DFT results

When a (0001) slab of lutetium oxide (Lu2O3) (P-3m1) (16.9 Å thick layer) is calculated with HSE06@PBE, the computed Eg is 5.84 eV. When bulk Lu2O3 (cubic, Ia-3) is measured, the band gap is 5.8 eV.